## hydroxylated α-cristobalite SiO2(101) (single silanols, 4.9 OH/nm²), reaction Ga-O-H* + ZrCl4 → Ga-O-ZrCl3* + HCl (next cycle's ligand exchange; following O-H* + GaMe3 → O-GaMe2* + CH4 and then O-GaMe2* + H2O → O-GaMe(OH)* + CH4 and then O-GaMe(OH)* + H2O → O-Ga(OH)2* + CH4; the grafted Ga is bonded to one O and one OH of the surface), computational cell spanning 1.63 nm^2
r²SCAN+rVV10 results
remark: the starting surface has a lower form
ZPVE correction to ΔE‡ referenced to the adsorbed reactants: -0.10 eV
zero-point vibrational energy (ZPVE) correction to the transition state energy with respect to the isolated reactants: -0.08 eV
zero-point correction to the adsorption energy of the unreacted molecule: 0.02 eV
change in zero-point energy from isolated reactants to isolated products: -0.10 eV